Task: estimate the r2SCAN+rVV10 with HSE06 band edges result for a bismuth substitutional on molybdenum (Bi_Mo) in 2H-MoS₂ (remark: spin-orbit coupling matters here, and is left out; this method missed its lab check).
Answer: acceptor ionization energy (0/-) 0.55 eV and (0/-) acceptor level below the conduction band 0.93 eV

Q: What does transition-state theory on rev-vdW-DF2//r2SCAN+rVV10 give for the reaction [C6H5N]H* + Ru(EtCp)2 → [C6H5N]Ru(EtCp)* + EtCpH (Ru(EtCp)2 = bis(ethylcyclopentadienyl)ruthenium) at a full inhibitor layer of aniline (bound by aniline + OH* → C6H6N* + H2O; 2.7 per nm²) on amorphous TiO₂ film surface with an areal OH density of 4.1/nm² (1.46 nm² slab cell, gas phase at 10 Pa) (remark: not checked against measurements; an unconfirmed saddle; one patch of a glass that a learned potential made; with estimated vibrations)?
A: The activation energy of the reaction from the adsorbed state, from the local Arrhenius slope at 250 °C is 2.40 eV, the base-10 logarithm of the unimolecular rate constant from the adsorbed state in s⁻¹ at 250 °C is -10.4, the log10 of the backward rate constant (s⁻¹) at 250 °C is 5.4 and the base-10 logarithm of the reactive sticking coefficient, 250 °C is -19.9.

Q: What does RPBE give for diffusion of cobalt-site manganese via cobalt vacancies in α-Co (path: the lowest for long-range travel) (remark: a rival form or path lies close; this method missed its lab check)?
A: The lowest principal component of the activation elastic dipole tensor, transition state minus the orientation average of the ground state (positive if the crystal expands) is -1.1 eV, the intermediate principal value of the saddle-point elastic dipole tensor relative to the orientation-averaged ground state (positive = expansive) is 6.7 eV and the ΔP_max, largest principal elastic dipole of the transition state after subtracting the orientation-averaged ground-state dipole (positive for dilatation of the crystal) is 7.2 eV.

Q: What does ωB97M-V//ωB97X-D3(BJ) give for the gas-phase ion-pair formation e⁻ + WMe → W⁺ + CH3⁻ + e⁻ (remark: not checked against measurements)?
A: The 0 K thermochemical limit for the reaction is 10.23 eV.

Task: estimate the r2SCAN+rVV10 result for trimethylaluminium adsorbed on amorphous SiO₂ film surface with an areal OH density of 4.1/nm² (surface cell area 1.45 nm²) (remark: one patch of a glass that a learned potential made; the slab has a lower form).
Answer: minimum Al(molecule)–O(surface) distance 1.99 Å and net Bader charge on the adsorbed molecule 0.03 e

Q: What does r2SCAN meta-GGA give for an In atom (neighbours O at 2.11, 2.12, 2.14, 2.23, 2.29 and 2.32 Å; nearest metal Ga at 3.07 Å; 5.43 Å from the defect) at an O vacancy (charge +1; the missing O was bonded to 3 In; nearest metals In at 2.1 Å, In at 2.3 Å, In at 2.4 Å, Ga at 3.6 Å and Zn at 3.7 Å) in reduced-density amorphous InGaZnO₄ (ρ = 5.53 g cm⁻³) (remark: a learned potential made the glass; this form is never the stable one in HSE06)?
A: The atomic s spin population ρ_s in the PAW sphere is 0.004 electrons, the p-projected spin density integrated over the atomic PAW sphere is 0.001 electrons and the atomic d spin population ρ_d within the PAW radius is 0.001 electrons.

Task: estimate the r2SCAN meta-GGA result for the recoil ejection of F from the surface of fluorinated monoclinic ZrO2(001), with 7.5 bridging F per nm² (outward normal impulse on an outermost fluorine atom bound to the surface via 2 zirconium neighbors, 1.07 nm² simulation cell at 0 K) (remark: not checked against measurements).
Answer: neutral F removal energy at frozen geometry 7.03 eV

Q: What does HSE06-D3(BJ)//r2SCAN+rVV10 give for the reaction GaCl3 → GaCl2* + Cl* on amorphous Al2O3 with 7.2 OH per nm² (1.11 nm² cell) (remark: r2SCAN+rVV10 missed its lab check on barriers; a higher saddle may lie on the way; includes a surface proton's move; one patch of a glass that a learned potential made; other bonds change too; the slab has a lower form)?
A: The reaction barrier from the adsorbed state is 0.47 eV.

Q: What does DFT (PBEsol) give for perovskite (SrTiO₃)_8 containing 1 substitutional Sn at Ti positions (stress-free, space group R3, pseudocubic axes a ≤ b ≤ c) (remark: not checked against measurements)?
A: The unit-cell edge length a is 3.913 Å, the b lattice parameter is 3.913 Å, the c-axis length is 3.913 Å, the V_cell/Z is 59.91 Å³, the mean octahedron–anion–octahedron bond angle is 167.7 ° and the max. cell-angle deviation from 90° is 0.1 °.

Q: What does PBEsol + Boltzmann transport with a constant mean free path give for orthorhombic MoB (after r2SCAN structural relaxation, unit cell with c < a < b) (remark: the same calculation in r2SCAN missed its lab check)?
A: The 295 K Hall concentration (unsigned, from the mean Hall coefficient) is 6.51 ×10²² cm⁻³ and the Hall mobility per nm of mean free path at 295 K is 1.34 cm² V⁻¹ s⁻¹.

Q: What does ωB97M-V/SMD//B3LYP-D4 give for the first transition state in the aqueous oxidation of the Si-Ge bond of SiH2(OH)-Ge(SiH3)3 (a cluster model of SiGe) by HO2⁻ (3 further explicit waters, etchant at 1 mol/L, multistep oxidation; at this point: Si-O forms)?
A: The Si-Ge Wiberg bond order (bond to the leaving group) is 0.91, the IAO charge on the central Si atom is 0.94 e, the IAO atomic charge on the departing Ge atom is -0.34 e and the bond order (Wiberg) of the nascent Si–O bond is 0.15.

Q: What does RPBE//rev-vdW-DF2 give for the reaction Si2H6* → 2 SiH3* on Si-terminated Mo3Si(110) (remark: an earlier saddle may be higher)?
A: The transition-state energy relative to the gas-phase reactant is -0.71 eV.

Task: estimate the r2SCAN meta-GGA result for the recoil ejection of F from the surface of Si(100)-(2×1), with one OH and one H on each dimer, and every OH on the same side of the row, then modified (OH replaced by F: 2.5 per nm²) (kick along the outward normal to the F atom, which has 1 F-Si bond to the surface and lies 0.60 Å below the highest atom, 1.18 nm² cell at 0 K).
Answer: initial length of the F–Si bond to the surface 1.62 Å and q_Bader of the kicked F (before the kick) -0.86 e

Task: estimate the r2SCAN meta-GGA result for the Σ3 (22-1)/(001)[1-10] asymmetric tilt grain boundary in fluorite CoSi2 (remark: not checked against measurements; may include another fault beside the boundary; a lower structure may exist; may not be converged).
Answer: W_sep (work of separation) 3.52 J/m^2

Task: estimate the binary-encounter-Bethe (BEB) theory on Hartree-Fock orbitals with an ωB97M-V threshold result for gaseous RuI2 (name: ruthenium diiodide) (remark: not checked against measurements; its ionization threshold is unsure; Hartree-Fock's electronic state may differ from DFT's).
Answer: maximum total electron-impact ionization cross section 14.9 Å² and electron energy at the peak of the ionisation cross section 56 eV

Q: What does r2SCAN with half a core hole give for an O atom (neighbours Zn at 1.92 Å (which has 4 O), In at 2.18 Å (6 O), In at 2.23 Å (5 O), In at 2.38 Å (3 O); 3.76 Å from the defect) at an O vacancy (charge 0; the missing O was bonded to 2 In and 1 Zn; nearest metals In at 1.7 Å, Zn at 2.0 Å, In at 2.2 Å, In at 3.1 Å and Zn at 3.8 Å) in non-crystalline In-Zn oxide of metal composition In:Zn = 1:1 (1 eV smearing, energy calibration from the experimental ZnO peak position) (remark: such values missed their lab check; a learned potential made the glass)?
A: The O K-edge absorption onset at a cross section of 0.25 Mb is 531.33 eV, the centroid energy of the O K-edge absorption spectrum between 528 and 548 eV is 538.11 eV, the energy position of peak 1 of 4 in the O K-edge X-ray absorption near-edge structure is 533.2 eV, the energy of the 2nd of 4 peaks in the O K-edge XANES is 535.2 eV, the O K-edge absorption peak energy (3rd of 4 peaks) is 537.0 eV and the O K-edge XAS peak position (4th of 4 peaks) is 540.9 eV.

Q: What does ωB97M-V/SMD//B3LYP-D4 give for the second intermediate (IM2) in the aqueous-phase, HF-promoted hydrolysis of the Si-N bond of silicon nitride modeled as the cluster Si(NH₂)₃-N(SiH₃)₂ (3 further explicit waters, etchant at 1 mol/L, associative path; at this point: adduct)?
A: The Si-N Wiberg bond order (bond to the leaving group) is 0.69, the IAO charge on the central Si atom is 1.71 e, the IAO atomic charge on the departing N atom is -1.33 e and the Wiberg bond index of the newly formed Si–O bond is 0.52.

Task: estimate the r2SCAN meta-GGA result for N on C's site in C in Fd-3m (charge +1).
Answer: isotropic on-site force constant of N 38.0 eV/Å²

Task: estimate the BEEF-vdW on rescaled rev-vdW-DF2 geometries result for Ru in place of one W atom 3.1 Å below the Si-terminated tetragonal WSi2(112) surface (remark: the same calculation in rev-vdW-DF2 missed its lab check on pure metals).
Answer: substitution energy of Ru for W relative to bulk Ru and bulk W -0.55 eV and E_seg (vs. equivalent site 5.1 Å deep, negative when this site is preferred) -0.17 eV

Task: estimate the rev-vdW-DF2 result for a single W_Mo defect on a site 4.0 Å under the stepped (321) surface of Mo.
Answer: vertical offset of W above the highest atoms of the clean substrate -4.00 Å, displacement Δr of W from its nominal lattice site 0.00 Å, shortest W–Mo distance 2.72 Å, AIM atomic charge q_W -0.14 e and largest atomic displacement in the host lattice 0.01 Å

Task: estimate the transition-state theory on HSE06-D3(BJ)//r2SCAN+rVV10 result for the reaction O-H* + EtI → O-C2H5* + HI (EtI = iodoethane) on amorphous HfO₂ film surface with an areal OH density of 6.7/nm² (1.19 nm² slab cell, gas phase at 10 Pa) (remark: r2SCAN+rVV10 missed its lab check on sticking probabilities; one patch of a glass that a learned potential made; the saddle may be that of another motion).
Answer: common logarithm of the net per-site reaction rate in s⁻¹ at 150 °C, competition from other reactions ignored -4.1, common logarithm of the net per-site reaction rate in s⁻¹ at 250 °C, competition from other reactions ignored -3.4, common logarithm of the net per-site reaction rate in s⁻¹ at 350 °C, competition from other reactions ignored -2.8 and common logarithm of the net per-site reaction rate in s⁻¹ at 450 °C, competition from other reactions ignored -2.4

Q: What does ωB97X-D3(BJ) give for the gas-phase addition reaction of MoO₂Cl₂ with H₂ giving MoH(O)(OH)Cl₂?
A: The Hirshfeld charge of the molybdenum atom in the product is 0.82 e.

Q: What does PBEsol (partly with r2SCAN force constants) + T-matrix and Boltzmann transport give for the hydrogen interstitial (Hᵢ) in BN in No. 216 (defect charge -1, conc. 1E20 cm-3, temp. 300 K, relaxation-time approx., w/o free-carrier scattering) (remark: the same calculation in r2SCAN missed its lab check on dopants that give free carriers; the defect's scattering is probably a little low)?
A: The 50% accumulation frequency of the lattice thermal conductivity is 6.4 THz and the MFP at the 50% point of the phonon thermal conductivity accumulation function is 470 nm.

Q: What does HSE06 (relaxed in HSE06) give for Cl on O's site in amorphous In-Ga-Zn oxide (In:Ga:Zn = 5:1:6) (at an O site originally bonded to Zn at 1.91 Å, Zn at 1.93 Å, Zn at 1.94 Å, Zn at 1.98 Å, Fermi level at the conduction band minimum, against ½Cl2 and ½O2) (remark: a learned potential made the glass; not checked against measurements; one site in one model)?
A: The formation energy in charge state +1 is 1.81 eV and the formation energy in charge state -1 is 2.85 eV.

Q: What does HSE06 hybrid DFT give for a boron substitutional on magnesium (B_Mg) in rock-salt MgO (remark: this method missed its lab check)?
A: The highest thermodynamically stable charge state is 1 e and the lower limit of the stable charge states is -1 e.

Q: What does r2SCAN+rVV10 give for one Zn atom on free-standing single-layer 1H-MoS₂ with a lone substitutional Nb on one Mo position (activated state for permeation through the membrane)?
A: The magnitude of z relative to the sheet midplane is 0.00 Å, the Bader effective charge of Zn, positive for electron loss is 0.56 e, the Hirshfeld magnetic moment of Zn is 0.04 μB, the net spin moment is 1 μB, the shortest Zn–S interatomic distance is 2.24 Å and the shortest Zn–Mo interatomic distance is 2.40 Å.

Task: estimate the r2SCAN+rVV10 result for the reaction Hf* + F* + SiH4(g) → HfH* + SiH3F(g) at a top Hf atom (originally bonded to 6 F) on amorphous HfF4 (1.39 nm² cell) (remark: not checked against measurements; one site of one small amorphous model).
Answer: reaction energy for uptake of the ligand 1.21 eV

Task: estimate the r2SCAN meta-GGA result for Al on Zn's site next to Li on Zn's site in wurtzite ZnO in P63mc (charge 0, atom: Al with 4 O at 1.76 to 1.80 Å, part of the defect).
Answer: ground-state partial charge on aluminum from Bader analysis 2.47 e

Task: estimate the rev-vdW-DF2 result for protonation of adsorbed acac by H₂O* to form Hacac* and OH* on Pt(111) (Hacac: acetylacetone (enol), acac: acetylacetonate) (remark: not checked against measurements).
Answer: ΔE of reaction with adsorbates at infinite separation 0.30 eV

Q: What does transition-state theory on HSE06-D3(BJ)//r2SCAN+rVV10 give for trichloro(propyl)silane adsorbed on amorphous Si₃N₄ film surface with NH₂ and NH site densities of 4.3 and 4.3 nm⁻², respectively (1.16 nm² slab cell, gas phase at 10 Pa) (remark: not checked against measurements; one patch of a glass that a learned potential made; the slab has a lower form)?
A: The log10 θ_mol,eq (fractional, non-reactive) at 250 °C is -6.2.

Task: estimate the ωB97X-D3(BJ) result for the transition state of the gas-phase protolysis Pt(MeCp)(CH3)3 + N2H4 → Pt(NH2NH)(MeCp)(CH3)2 + CH4 (singlet path).
Answer: unsigned imaginary frequency ν_i 1559 cm-1 and net Hirshfeld charge on the first reactant moiety -0.06 e

Q: What does HSE06 on r2SCAN geometries give for an O atom (bonded to 4 In; 3.93 Å from the defect) at an O vacancy (charge 0; the missing O was bonded to 4 In; nearest metals In at 2.0 Å, In at 2.0 Å, In at 2.5 Å, In at 3.0 Å and Zn at 3.4 Å) in amorphous InGaZnO_x (In/Ga/Zn molar ratio 10/1/1) (remark: such values missed their lab check; a learned potential made the glass; it may ionize in a larger cell)?
A: The ¹⁷O quadrupole coupling constant (C_Q) is -2.13 MHz.